Computed values

| Formula | Theory | Ideal work of separation [J/m^2] | Closest atomic contact across the interface [Å] | Interfacial dipole [eV] |
|---|---|---|---|---|
| CeO2 (110) deposited on Ca3WO6 (010) | r2SCAN+rVV10 | 1.50 | 2.19 | -1.43 |
| AgScO2 (01-12) deposited on NaRhO2 (10-14) | r2SCAN+rVV10 | 2.08 | 2.02 | 0.59 |